{"compound": "amorphous In-Ga-Zn oxide (In:Ga:Zn = 1:1:4)", "system": "O atom (bonded to 2 In and 2 Zn at 2.00 to 2.37 Å), defect-free, quenched sample 6", "method": "HSE06 on r²SCAN geometries", "remark": "such values missed their lab check; a learned potential made the glass", "¹⁷O C_Q [MHz]": 2.94}
{"compound": "amorphous indium-zinc oxide (2:1 In:Zn)", "system": "O atom (bonded to 4 In; 3.09 Å from the defect) at an O vacancy holding two H (charge +2; as one H on metal and a hydroxyl; the missing O was bonded to 4 In; nearest metals In at 2.1 Å, In at 2.3 Å, In at 2.3 Å, In at 2.7 Å and Zn at 3.7 Å)", "method": "HSE06 on r²SCAN geometries", "remark": "such values missed their lab check; a learned potential made the glass", "¹⁷O C_Q [MHz]": 2.35}
{"compound": "amorphous 3:2:1 indium-gallium-zinc oxide", "system": "O atom (bonded to 1 In and 2 Ga; 3.93 Å from the defect) at an O vacancy (charge +2; the missing O was bonded to 1 In and 2 Ga; nearest metals In at 1.9 Å, Ga at 2.2 Å, Ga at 2.7 Å, Ga at 3.4 Å and Ga at 3.5 Å)", "method": "LAK on r²SCAN geometries", "remark": "such values missed their lab check; a learned potential made the glass; includes a lasting rearrangement of the glass", "¹⁷O C_Q [MHz]": 3.81}
{"compound": "amorphous indium-gallium oxide (2:1 In:Ga)", "system": "O atom (bonded to 4 In; 3.80 Å from the defect) at interstitial H (charge -1; as a hydroxyl; nearest metals Ga at 2.3 Å, In at 2.4 Å, In at 2.5 Å, In at 2.7 Å and In at 2.8 Å)", "method": "LAK on r²SCAN geometries", "remark": "such values missed their lab check; a learned potential made the glass; it may ionize in a larger cell; metals trap two of the electrons, and in HSE06 such forms are almost never as stable as charge +1", "¹⁷O C_Q [MHz]": -1.19}
{"compound": "amorphous 1:2:1 indium-gallium-zinc oxide", "system": "O atom (bonded to 1 In, 1 Ga and 1 Zn at 1.80 to 2.10 Å), melt-quench model no. 5, without defects", "method": "r2SCAN", "remark": "such values missed their lab check; a learned potential made the glass", "¹⁷O C_Q [MHz]": 4.62, "electric-field-gradient (EFG) asymmetry η": 0.88}
{"compound": "amorphous indium-zinc oxide (1:5 In:Zn)", "system": "O atom (bonded to 1 In and 3 Zn; 1.71 Å from the defect) at interstitial H (charge +1; as a hydroxyl; nearest metals Zn at 2.4 Å, Zn at 2.4 Å, Zn at 2.5 Å, In at 2.7 Å and Zn at 2.7 Å)", "method": "LAK on r²SCAN geometries", "remark": "such values missed their lab check; a learned potential made the glass", "¹⁷O C_Q [MHz]": -2.56}
{"compound": "amorphous indium-gallium oxide (1:5 In:Ga)", "system": "O atom (bonded to 3 Ga at 1.86 to 1.87 Å), melt-quench model no. 3, without defects", "method": "HSE06 on r²SCAN geometries", "remark": "such values missed their lab check; a learned potential made the glass", "¹⁷O C_Q [MHz]": 6.16}
{"compound": "amorphous gallium-zinc oxide (1:2 Ga:Zn)", "system": "O atom (bonded to 1 Ga and 2 Zn; 2.67 Å from the defect) at an O vacancy (charge +2; the missing O was bonded to 1 Ga and 3 Zn; nearest metals Ga at 2.1 Å, Zn at 2.3 Å, Zn at 2.4 Å, Zn at 2.5 Å and Zn at 3.2 Å)", "method": "r2SCAN", "remark": "such values missed their lab check; a learned potential made the glass", "¹⁷O C_Q [MHz]": 3.04, "electric-field-gradient (EFG) asymmetry η": 0.66}
{"compound": "amorphous In-Zn oxide (In:Zn = 1:2)", "system": "O atom (bonded to 4 Zn; 3.44 Å from the defect) at an O vacancy (charge +2; the missing O was bonded to 1 In and 3 Zn; nearest metals Zn at 2.1 Å, Zn at 2.3 Å, In at 2.6 Å, Zn at 2.9 Å and Zn at 2.9 Å)", "method": "LAK on r²SCAN geometries", "remark": "such values missed their lab check; a learned potential made the glass", "¹⁷O C_Q [MHz]": -1.71}
{"compound": "amorphous indium-gallium oxide (1:1 In:Ga)", "system": "O atom (bonded to 1 In and 2 Ga; 3.35 Å from the defect) at an O vacancy (charge +2; the missing O was bonded to 1 In and 2 Ga; nearest metals Ga at 1.7 Å, Ga at 1.8 Å, In at 2.1 Å, Ga at 2.9 Å and Ga at 3.2 Å)", "method": "LAK on r²SCAN geometries", "remark": "such values missed their lab check; a learned potential made the glass; includes a lasting rearrangement of the glass", "¹⁷O C_Q [MHz]": 5.31}
{"compound": "amorphous 10:1:1 indium-gallium-zinc oxide", "system": "O atom (bonded to 3 In; 3.14 Å from the defect) at an O vacancy holding two H (charge +2; as one H on metal and a hydroxyl; the missing O was bonded to 2 Ga and 1 Zn; nearest metals Ga at 1.8 Å, Zn at 1.9 Å, Ga at 2.8 Å, Ga at 3.2 Å and In at 3.5 Å)", "method": "r2SCAN", "remark": "such values missed their lab check; a learned potential made the glass; the sign means little, as η is near 1", "¹⁷O C_Q [MHz]": 4.36, "electric-field-gradient (EFG) asymmetry η": 0.90}
{"compound": "amorphous 5:1:3 indium-gallium-zinc oxide", "system": "O atom (bonded to 2 In and 2 Zn; 2.99 Å from the defect) at an O vacancy holding one H (charge -1; as H on metal; the missing O was bonded to 4 In; nearest metals In at 1.8 Å, In at 1.9 Å, In at 2.1 Å, In at 2.8 Å and Ga at 3.7 Å)", "method": "HSE06 on r²SCAN geometries", "remark": "such values missed their lab check; a learned potential made the glass; it may ionize in a larger cell; metals trap two of the electrons, and in HSE06 such forms are almost never as stable as charge +1", "¹⁷O C_Q [MHz]": 2.47}
{"compound": "amorphous indium-zinc oxide (5:1 In:Zn)", "system": "O atom (bonded to 3 In; 3.88 Å from the defect) at two interstitial H from a split H2 (charge 0; as one H on metal and a hydroxyl; the metals nearest to either H are In at 1.8 Å, Zn at 2.3 Å, Zn at 2.4 Å, In at 2.8 Å and In at 2.8 Å)", "method": "HSE06 on r²SCAN geometries", "remark": "such values missed their lab check; a learned potential made the glass", "¹⁷O C_Q [MHz]": 5.83}
{"compound": "amorphous Ga-Zn oxide (Ga:Zn = 1:1)", "system": "O atom (bonded to 2 Ga and 1 Zn; 2.53 Å from the defect) at an O vacancy (charge 0; the missing O was bonded to 1 Ga and 3 Zn; nearest metals Zn at 1.5 Å, Zn at 1.6 Å, Zn at 1.9 Å, Ga at 1.9 Å and Zn at 3.7 Å)", "method": "HSE06 on r²SCAN geometries", "remark": "such values missed their lab check; a learned potential made the glass", "¹⁷O C_Q [MHz]": -5.27}
{"compound": "amorphous In-Ga-Zn oxide (In:Ga:Zn = 3:1:1)", "system": "O atom (bonded to 1 In, 1 Ga and 2 Zn at 1.88 to 2.35 Å), defect-free, quenched sample 7", "method": "HSE06 on r²SCAN geometries", "remark": "such values missed their lab check; a learned potential made the glass", "¹⁷O C_Q [MHz]": -2.93}
{"compound": "amorphous 2:3:1 indium-gallium-zinc oxide", "system": "O atom (bonded to 1 In, 1 Ga and 2 Zn; 2.75 Å from the defect) at interstitial H (charge -1; as a hydroxyl; nearest metals Zn at 2.3 Å, Zn at 2.4 Å, Ga at 2.5 Å, Ga at 2.6 Å and Zn at 2.7 Å)", "method": "r2SCAN", "remark": "such values missed their lab check; a learned potential made the glass; metals trap two of the electrons, and in HSE06 such forms are almost never as stable as charge +1", "¹⁷O C_Q [MHz]": 2.35, "electric-field-gradient (EFG) asymmetry η": 0.61}
{"compound": "amorphous indium-gallium oxide (3:1 In:Ga)", "system": "O atom (bonded to 4 In; 3.11 Å from the defect) at interstitial H (charge +1; as a hydroxyl; nearest metals In at 2.4 Å, In at 2.6 Å, In at 2.6 Å, In at 2.8 Å and In at 2.9 Å)", "method": "LAK on r²SCAN geometries", "remark": "such values missed their lab check; a learned potential made the glass", "¹⁷O C_Q [MHz]": 1.68}
{"compound": "amorphous indium-zinc oxide (1:3 In:Zn)", "system": "O atom (bonded to 1 In and 3 Zn; 3.36 Å from the defect) at interstitial H (charge +1; as a hydroxyl; nearest metals Zn at 2.4 Å, Zn at 2.4 Å, Zn at 2.6 Å, In at 2.6 Å and In at 2.9 Å)", "method": "r2SCAN", "remark": "such values missed their lab check; a learned potential made the glass", "¹⁷O C_Q [MHz]": -1.48, "electric-field-gradient (EFG) asymmetry η": 0.84}
{"compound": "amorphous 1:4:1 indium-gallium-zinc oxide", "system": "O atom (bonded to 1 In, 1 Ga and 1 Zn; 3.54 Å from the defect) at an O vacancy holding one H (charge +1; as H on metal; the missing O was bonded to 1 In, 1 Ga and 1 Zn; nearest metals Ga at 2.1 Å, Zn at 2.1 Å, In at 2.7 Å, Ga at 2.7 Å and Zn at 3.1 Å)", "method": "LAK on r²SCAN geometries", "remark": "such values missed their lab check; a learned potential made the glass; the sign means little, as η is near 1", "¹⁷O C_Q [MHz]": -4.93}
{"compound": "amorphous gallium-zinc oxide (1:5 Ga:Zn)", "system": "O atom (bonded to 1 Ga and 3 Zn; 3.83 Å from the defect) at interstitial H (charge +1; as a hydroxyl; nearest metals Zn at 2.4 Å, Zn at 2.5 Å, Zn at 2.6 Å, Zn at 2.6 Å and Ga at 2.8 Å)", "method": "r2SCAN", "remark": "such values missed their lab check; a learned potential made the glass", "¹⁷O C_Q [MHz]": -2.37, "electric-field-gradient (EFG) asymmetry η": 0.49}
{"compound": "amorphous Ga2O3", "system": "O atom (bonded to 3 Ga at 1.86 to 1.94 Å), defect-free, quenched sample 7", "method": "HSE06 on r²SCAN geometries", "remark": "such values missed their lab check; a learned potential made the glass", "¹⁷O C_Q [MHz]": 5.31}
{"compound": "amorphous gallium-zinc oxide (2:1 Ga:Zn)", "system": "O atom (bonded to 2 Ga and 1 Zn at 1.82 to 2.02 Å), melt-quench model no. 3, without defects", "method": "r2SCAN", "remark": "such values missed their lab check; a learned potential made the glass", "¹⁷O C_Q [MHz]": 4.06, "electric-field-gradient (EFG) asymmetry η": 0.69}
{"compound": "amorphous gallium-zinc oxide (5:1 Ga:Zn)", "system": "O atom (bonded to 2 Ga and 1 Zn; 2.89 Å from the defect) at an O vacancy with one H 2.8 Å away (charge -1; as H on metal; the missing O was bonded to 3 Ga; the metals nearest to the vacant site are Ga at 1.5 Å, Ga at 1.6 Å, Ga at 2.3 Å, Ga at 2.9 Å and Ga at 3.1 Å)", "method": "HSE06 on r²SCAN geometries", "remark": "such values missed their lab check; a learned potential made the glass; metals trap two of the electrons", "¹⁷O C_Q [MHz]": 4.89}
{"compound": "amorphous In-Ga-Zn oxide (In:Ga:Zn = 1:3:2)", "system": "O atom (bonded to 2 Ga and 2 Zn; to 2 Ga and 1 Zn without the defect; 3.88 Å from the defect) at interstitial H (charge -1; as a hydroxyl; nearest metals Zn at 2.4 Å, Zn at 2.4 Å, Zn at 2.4 Å, Ga at 2.6 Å and In at 2.7 Å)", "method": "LAK on r²SCAN geometries", "remark": "such values missed their lab check; a learned potential made the glass; metals trap two of the electrons, and in HSE06 such forms are almost never as stable as charge +1; includes a lasting rearrangement of the glass", "¹⁷O C_Q [MHz]": -2.46}